PBE+D3(BJ) run on InTe (R3m) finished: density = 5.708 g/cm3, nearest-neighbor distance averaged over all atoms = 2.829 Å, cell length a = 4.332 Å, lattice parameter c = 26.04 Å, average distance from the Te site to its 3 nearest neighbors = 2.863 Å [experiment: InTe (tetragonal, I4/mcm): density 6.29 g/cm³]